Calculated properties

monoclinic InAl3BiAs3 (No. 6) by DFT-PBEsol => enthalpy of formation -0.21 eV atom⁻¹
HfTi2S6 (P-31m) by vdW-DF-C09 => enthalpy of formation -1.65 eV atom⁻¹
trigonal Zr2Sn2PtS10 (No. 164) by LAK (remark: doubtful: it includes the strain energy of another functional's geometry) => enthalpy of formation -1.02 eV atom⁻¹
MgCdGe2Bi3As (P1) by DFT-HSE06 (remark: doubtful: it includes the strain energy of another functional's geometry) => enthalpy of formation 0.01 eV atom⁻¹